Computed values

[r2SCAN] N1 Ta1 (space group P-6m2), WC-type, (11-22)[11-2-3] shear, other stress components relaxed: shear modulus (at small strain) = 300 GPa
[r²SCAN+rVV10] C (space group P6_3/mmc), graphite-type structure, (0001)[2-1-10] shear, all other stress components relaxed: shear modulus (at small strain) = 4.50 GPa
[r2SCAN] LiNbO3 (space group R3c), LiNbO3-type structure, in shear on (11-20) along [1-100], other stresses relaxed: shear modulus (at small strain) = 71 GPa
[r2SCAN] N1 Nb1 (space group Fm-3m), (111)[11-2] shear loading, all other σij = 0 (remark: in r2SCAN the structure is unstable, or nearly so, even before it's strained): shear modulus (at small strain) = 133 GPa